First-principles data

* monoclinic K<sub>2</sub>TlGdI<sub>6</sub> (space group P2<sub>1</sub>/c, no. 14): a symmetry test for piezoelectricity maximum piezoelectric energy-harvesting FOM (e<sub>31</sub>,f)²/(ε_0ε_r) 0.0 GPa, hydrostatic charge constant (d<sub>h</sub>) 0.0 pC/N, maximum shear piezoelectric coefficient 0.0 pC/N, maximum thickness-shear mode (TSM) coupling k² 0.0 %
* Ca2CuFeO3Se (space group P4/nmm): a symmetry test for piezoelectricity maximum piezoelectric energy-harvesting FOM (e<sub>31</sub>,f)²/(ε_0ε_r) 0.0 GPa, hydrostatic charge constant (d<sub>h</sub>) 0.0 pC/N, maximum shear piezoelectric coefficient 0.0 pC/N, maximum thickness-shear mode (TSM) coupling k² 0.0 %